Calculated properties

## Ni4Co2La3 (No. 12), yttrium replacing lanthanum (site 2 of 2), 1-in-9 replacement
PBEsol+DMFT results
largest lasting moment of a d shell in the paramagnet: 0.435 μB
largest instantaneous moment of a d shell: 1.501 μB